Simulation summary

At the HSE level, GeSi7 (space group Pmm2) (+4.5% shear strain between [100] and [010]) shows a calculated Eg (direct) of 1.116 eV.
At the HSE level, aluminum antimonide shows a calculated Eg (direct) of 2.350 eV. Measurements on it find a smallest direct gap of 2.22 eV (zincblende, 298 K, electroreflectance).